compound; space group; case; theory; remark; result; experimental value
MoAs2 (molybdenum diarsenide); No. 12; Ca on the Mo site (CaMo), x_Ca = 25%; hybrid DFT (HSE06); -; density of states N(E) averaged over approximately EF ± 0.4 eV 0.177 states/eV per atom; -
LaPdIn4; Cmcm; (110) surface, 13.2 Å film; DFT (r2SCAN); -; surface energy γ 0.91 J/m^2; -
Ti3Se4; No. 176; -; DFT (r2SCAN); -; "cell length a 9.895 Å; unit-cell parameter c 3.577 Å"; -
ScZn2Ge; No. 123; Si on the Ge site (SiGe), on 1 of 8 sublattice sites; DFT (r2SCAN); -; "cell length a 3.939 Å; unit-cell parameter c 4.185 Å; doped-site bond distance d_avg, averaged over the 12 nearest neighbours 2.821 Å; change in cell volume per atom -0.495 %"; -
MgFeAlO4; No. 74; -; rigid-ion Morse (force field); not the ground state; "polycrystalline shear modulus in the Voigt-Reuss-Hill approximation 67.61 GPa; Young's modulus E in the Hill approximation 182.8 GPa; νH 0.352; aggregate compressional wave velocity VP 8.352 km/s; isotropic aggregate VS 3.996 km/s; θD from elastic constants 629.7 K"; MgFeAlO4 (spinel, Fd-3m): Debye temperature = 500 K
(010)-oriented ScBi3O6 surface; No. 14; film thickness 9.2 Å; HSE12s; -; calculated minimum direct band gap 3.359 eV; -
(001)-oriented Ca2NbN3 surface; No. 15; film thickness 7.9 Å; hybrid DFT (HSE06); -; E_vac − E_VBM 4.10 eV; -
(10-11)-oriented BaCa2P2 surface; No. 164; film thickness 10.8 Å; DFT (PBEsol); -; E_vac − E_VBM 3.22 eV; -